Computed values

| compound | symmetry | method | atomic volume [A^3/atom] |
|---|---|---|---|
| MnN2Na2 | P-3m1 | PBEsol | 13.4 |
| Ba2O6SnZr | P4/mmm | r2SCAN | 14.5 |
| As3Ga4In2N3 | Cm | PBE+D3 | 18.4 |
| Bi2O2S | I4/mmm | MACE-MPA-0 (machine-learned potential) | 17.9 |